DFT results

compound	space group	case	functional	substitutional energy [eV]
Zr8N3O2	C2/m	Sn substituting for Zr (next to 2 N and 2 O), 1 in 16	DFT (PBEsol)	2.36